Simulation summary

| formula | symmetry | method | result |
|---|---|---|---|
| ordered Ta0.5Nb0.5As0.5Sb0.5 | Pc | r2SCAN+SOC | ΔH_f -0.34 eV atom⁻¹ |
| Fe3GaSn2 | P6/mmm | DFT (PBEsol) | C44 61.14 GPa; largest on-site spin moment 1.897 μB; Poisson's ratio (Voigt–Reuss–Hill average) 0.275; longitudinal wave velocity of the polycrystalline aggregate 5.241 km s⁻¹; isotropic aggregate V_S 2.919 km s⁻¹; elastic Debye temperature θ_D 381.8 K |